Calculations on a near-interface O dangling bond bonded to three Hf for a-HfO2 on 1L-MoS2 (2.0 Å deep in a-HfO2, measured from interface 1) with r2SCAN+rVV10 (remark: one site in one model; shallow levels aren't counted; the carrier is trapped on other atoms nearby) yield a stable defect charge at EF = EV of 1L-MoS2 of 0.00 e and a most stable charge state for EF at the CBM of single-layer MoS2 of -1 e.
Calculations on a near-interface O dangling bond bonded to two Al for a-Al2O3 on 1L-MoS2 (2.1 Å deep in a-Al2O3, measured from interface 2) with HISS (remark: one site in one model; shallow levels aren't counted) yield a stable defect charge at EF = EV of 1L-MoS2 of 0.00 e and a most stable charge state for EF at the CBM of single-layer MoS2 of -1 e.
Calculations on a single sulfur vacancy close to the hBN/1L MoS2 heterointerface (z = 1.5 Å into the ML MoS2 from interface 2, site with 3 Mo nearest neighbours) with TASK (remark: one site in one model; shallow levels aren't counted; includes a wider rearrangement of the stack; a broken-symmetry spin state) yield a stable defect charge at EF = EV of 1L-MoS2 of 0.00 e and a most stable charge state for EF at the CBM of single-layer MoS2 of -1 e.
With TASK, we obtain for V_S near the a-SiO2/1L-MoS2 interface (z = 1.5 Å into the MoS2 monolayer, with z = 0 at interface 1) (remark: one site in one model; shallow levels aren't counted; includes a wider rearrangement of the stack; a broken-symmetry spin state) a stable defect charge at EF = EV of 1L-MoS2 of 0.00 e and a most stable charge state for EF at the CBM of single-layer MoS2 of -1 e.